At the DFT (PBEsol) level, chalcopyrite LiInS2 shows a Debye temperature from elastic constants of 256.0 K.
According to DFT (PBEsol), monoclinic AlNbO4 has a Debye temperature from elastic constants of 623.1 K.
At the DFT (PBEsol) level, Mg2Zn4S3Te3 (P3m1) shows a Debye temperature from elastic constants of 244.7 K.
At the r2SCAN meta-GGA level, SrCa2P2 (P-3m1) shows a Debye temperature from elastic constants of 332.6 K.
According to PET-MAD-S 1.6 (machine-learned potential), Ga3BNAs3 (Amm2) has a Debye temperature from elastic constants of 426.5 K.
According to DFT (PBEsol), YSi2NbO8 (I-4m2) has a Debye temperature from elastic constants of 676.4 K.
According to HSE06 hybrid DFT, SrZrAs2O8 (C2/m) has a Debye temperature from elastic constants of 393.3 K.
According to DFT (PBEsol), Mo3Rh5 (Amm2) has a Debye temperature from elastic constants of 502.5 K.